DFT results

the gas-phase reaction GeCl3(NH2) → GeCl3 + NH2 was studied in CCSD(T)//PBE0-D3(BJ) (remark: not checked against measurements), where its bond dissociation enthalpy at 298 K equals 357.2 kJ/mol.
Within PBE0-D3(BJ), the gas-phase reaction Zn(triaz)2 → Zn(triaz) + triaz (triaz: 1,3-diisopropyltriazenido) (remark: not checked against measurements) is found to have a bond dissociation enthalpy at 298 K of 342.5 kJ/mol and a ΔS(298 K, 1 bar) for the reaction of 221 J/(mol K).